Calculated properties

DFT-PBEsol run on (11-20) ZrHfN2 surface (space group P-6m2), 6.3 Å film (remark: doubtful: it includes the strain energy of another functional's geometry) finished: surface energy σ = 2.7 J/m^2
DFT-PBEsol run on (11-20) Zn3BeS3Se surface (space group R3m), 5.6 Å film finished: CBM depth below vacuum = 3.9 eV
SCAN run on Ge3STe2 (space group Cm), neutral Te vacancy (V(Te)) (site 2 of 2), 24-atom cell finished: computed maximum gap around the Fermi energy = 0.398 eV, computed E_gap (HOMO-LUMO) = 0.398 eV
DFT-PBEsol run on (010) Pb4SSeTe2 surface (space group C2/m), 6.6 Å film finished: average nearest-neighbor distance = 2.941 Å, film thickness t from the outermost nuclear positions = 4.601 Å, smallest interatomic separation = 2.784 Å